Computed values

Compound & Space group & System & Functional & Remark & Result \\
\hline
wurtzite cadmium(II) selenide & P63mc & lead on the cadmium site & DFT-HSE06 & - & FWHM at 300 K of the luminescence from electron capture by a centre of charge +1 0.33 eV \\
GaAl7N8 & Cm & Pb on Ga's site, an ordered alloy & DFT-HSE06 & a charge may not be stable; this method missed its lab check on levels & FWHM at 300 K of the luminescence from hole capture by a centre of charge 0 0.63 eV \\
antimonselite (antimony(III) selenide) & - & titanium interstitial defect & DFT-HSE06 & a lower state may be missing; this method missed its lab check on levels & FWHM at 300 K of the luminescence from electron capture by a centre of charge +4 0.23 eV \\
Ga3AlP4 & P-43m & As on Al's site, an ordered alloy & DD-RSH-CAM & - & FWHM at 300 K of the luminescence from electron capture by a centre of charge +2 0.27 eV \\
Al7BN8 & Cm & silver on the boron site, ordered phase of the alloy & DFT-HSE06 & - & FWHM at 300 K of the luminescence from electron capture by a centre of charge -1 0.56 eV \\
ordered Ga0.5Al0.5Sb & P-4m2 & ruthenium on the aluminum site, ordered phase of the alloy & DD-RSH-CAM & - & FWHM at 300 K of the luminescence from hole capture by a centre of charge -1 0.21 eV \\
ordered Hf0.5Zr0.5O2 & Cmmm & manganese on the zirconium site & DFT-HSE06 & this method missed its lab check on levels & FWHM at 300 K of the luminescence from hole capture by a centre of charge -2 0.78 eV \\
alpha-niobium(IV) oxide & - & sodium interstitial defect & DD-RSH-CAM & a lower state may be missing; this method missed its lab check on levels & FWHM at 300 K of the luminescence from hole capture by a centre of charge 0 0.40 eV \\
cristobalite-like germanium(IV) selenide & I-42d & gold on the germanium site & DFT-HSE06 & - & FWHM at 300 K of the luminescence from hole capture by a centre of charge -2 0.29 eV \\
LiNbO3-type lithium metatantalate & - & ruthenium interstitial defect & DD-RSH-CAM & a lower state may be missing; this method missed its lab check on levels & FWHM at 300 K of the luminescence from electron capture by a centre of charge +4 0.68 eV \\
zinc-blende AlP & F-43m & Li on Al's site & DFT-HSE06 & a charge may not be stable & FWHM at 300 K of the luminescence from electron capture by a centre of charge -1 0.35 eV \\
Mg3CdTe4 & P-43m & B on Te's site, an ordered alloy & DFT-HSE06 & - & FWHM at 300 K of the luminescence from electron capture by a centre of charge 0 0.36 eV \\